With r²SCAN on HSE06 geometries, we obtain for antisite N on the Al sublattice in 2H-AlN (q = +1, S = 1/2, approximate Cs symmetry) a net unpaired spin on all aluminum atoms combined of 0.10 electrons and a net unpaired spin on all nitrogen atoms combined of 0.90 electrons.